Simulation summary

compound, symmetry, method, result
gold(III) oxide chloride, No. 148, r2SCAN, one-dimensional r.m.s. amplitude of vibration of gold atoms at 0 K 0.031 angstrom; one-dimensional r.m.s. amplitude of vibration of oxygen atoms at 0 K 0.052 angstrom; one-dimensional r.m.s. amplitude of vibration of chlorine atoms at 0 K 0.063 angstrom
Li₄TaN₃, No. 73, r2SCAN, heat of formation -1.1 eV per atom
orthorhombic bismuth metasilicate, No. 36, r2SCAN, one-dimensional r.m.s. amplitude of vibration of bismuth atoms at 298 K 0.086 angstrom; one-dimensional r.m.s. amplitude of vibration of silicon atoms at 298 K 0.069 angstrom; one-dimensional r.m.s. amplitude of vibration of oxygen atoms at 298 K 0.100 angstrom
Ag3SnTe4, I-42m, PBEsol + spin-orbit coupling, ħω_p 2.5 eV; square root of the mean-square Fermi velocity 0.38 ×10⁶ m/s; electronic density of states N(EF) for both spin directions 0.54 per eV per atom; total e–ph coupling constant 0.36; λtr 0.35; energy below which phonons contribute 50% of the transport coupling constant λtr 4.7 meV